a-InGaZnO (In:Ga:Zn = 1:1:4), O atom (bonded to 1 In, 1 Ga and 1 Zn at 1.80 to 2.10 Å), defect-free, quenched sample 3; r²SCAN with semicore states (remark: such values missed their lab check; a learned potential made the glass); ¹⁷O quadrupolar coupling constant C_Q 5.19 MHz